aqueous species Sr(C2H7O7P2)(H2O)7⁺, capped square antiprismatic, singlet, ligand bound by 2 phosphoryl O, protonated at alcohol O and phosphoryl O ×3; ligand, in any protonation state: 1-hydroxyethane-1,1-diphosphonate by ωB97M-V/SMD//B3LYP-D4 with no outer waters -> WBO_min(Sr–O_P) 0.05, maximum Sr–O_phosphoryl Wiberg bond order to the ligand 0.06, highest WBI among the Sr–H2O bonds 0.05